Calculated properties

compound; space group; observed; method; longitudinal sound speed of a polycrystal [km/s]; shear sound speed of a polycrystal [km/s]; Debye temperature from the elastic constants [K]
marcasite LiO₂; Pnnm, no. 58; -; r²SCAN, from the elastic constants; 6.61; 3.99; 618
hexagonal KNbSe₂; P6₃/mmc, no. 194; -; r²SCAN+rVV10, from the elastic constants; 4.82; 2.84; 331
Mg4NiO5; P63/mmc; -; r²SCAN+U, from the elastic constants; 8.99; 5.45; 852
monoclinic CaCo₅O₁₀; C2/c, no. 15; -; r²SCAN+U, from the elastic constants; 5.45; 3.25; 395
BaPbLa2Ga2O8; P21; -; r²SCAN, from the elastic constants; 4.79; 2.59; 345
BaS8; C2; -; r²SCAN, from the elastic constants; 3.05; 1.66; 177
monoclinic Cs₆K₄Pd₃Pt₂C₁₀; Cm, no. 8; -; r²SCAN, from the elastic constants; 3.49; 1.78; 150
zinc-blende CdS; -; "CdS (P63mc): Debye temperature 215 K (from elastic constants, low-temperature limit, T = 0); CdS (hexagonal, class 6mm, P63mc): transverse speed of sound 1800 m/s (piezoelectrically stiffened shear mode v4D); CdS (wurtzite, P63mc): longitudinal speed of sound 4.24 km/s"; r²SCAN, from the elastic constants; 4.20; 1.90; 214
RaNiO3; P63/mmc; -; r²SCAN+U, from the elastic constants; 4.21; 2.06; 268
Cs5NiO2(O2)2; P1; -; r²SCAN+U, from the elastic constants; 2.93; 1.41; 156
trigonal Na₂TaNbO₄; P3̄m1, no. 164; -; r²SCAN, from the elastic constants; 6.62; 3.97; 585
wurtzite MgS; -; -; r²SCAN+rVV10, from the elastic constants; 6.51; 3.13; 371
monoclinic Cd₂In₆Sn₂AsP₉; P2, no. 3; -; r²SCAN+rVV10, from the elastic constants; 4.78; 2.57; 287
rhombohedral K₆NaCaSc(CN₂)₆; R3m, no. 160; -; r²SCAN, from the elastic constants; 5.41; 2.51; 328